{"compound": "wurtzite GaN", "space_group": "P63mc", "system": "interstitial N next to interstitial N, charge 0", "method": "r2SCAN", "remark": "such values missed their lab check, which had only other elements", "Ga 2p binding energy shift relative to defect-free bulk in the initial-state approximation (single atom 3.3 Å from the defect centre) [eV]": -0.03, "Ga 2p binding energy shift relative to defect-free bulk in the initial-state approximation (single atom 4.3 Å from the defect centre) [eV]": -0.24}